Calculated properties

Crystal  Symmetry  System  Theory  Remark  Result
trigonal Ge2As2Te5  P-3m1  +1.6% biaxial strain in (0001), no Poisson relaxation  DFT-LDA  doubtful: the gap is so narrow that the bands may be crossed or inverted  theoretical lowest direct band-gap energy E_dir 0.286 eV
ZrMoN2  P-6m2  +2% biaxial strain in the (0001) plane  GGA-PBEsol  -  lattice strain Δd/d_0 of the (0001) planes -1.076 %
trigonal GaInNSb  P3m1  +1% (0001) biaxial strain  PET-OMat-S (machine-learned potential)  -  average volume per atom 22.7 Å3/atom
WTa3Se5Te3  P3m1  -  rVV10  -  density of states N(E) averaged over approximately E_F ± 0.4 eV 0.593 states/eV per atom